compound, space group, experiment, functional, result
tetragonal Pa₄Na (001) surface, "P4/nmm, no. 129", -, DFT (r2SCAN), surface energy 0.20 J/m2
monoclinic Hg₂S₂O₇, "Pm, no. 6", -, DFT (r2SCAN), net magnetic moment 0.00 μB/atom
antifluorite magnesium plumbide, -, formation enthalpy -52.72 kJ/mol, DFT (PBE), formation energy -0.06 eV/atom
tetragonal PdTa₂, "P4/nmm, no. 129", -, DFT (r2SCAN), volume 16.9 Å³/atom
Rb2NiF4, I4/mmm, -, "r2SCAN, with faces that a learned potential relaxed and DFT didn't", "formation energy of a 5 nm particle, from slabs that a learned potential relaxed and DFT didn't -2.662 eV per atom"
orthorhombic sodium selenate (Na₂SeO₄), "Fddd, no. 70", density 3.21 g/cm³ (orthorhombic), DFT (r2SCAN), density 3.26 g/cm³; energy above competing phases -135 meV/atom; cohesive energy 3.78 eV/atom
monoclinic potassium tetrachloroborate (KBCl₄), "P2₁, no. 4", -, r2SCAN+rVV10, density 2.12 g/cm³; energy above competing phases -49 meV/atom; cohesive energy 3.67 eV/atom
trigonal CuGeI₃, "P3̄m1, no. 164", -, r2SCAN+rVV10, calculated least direct gap 1.59 eV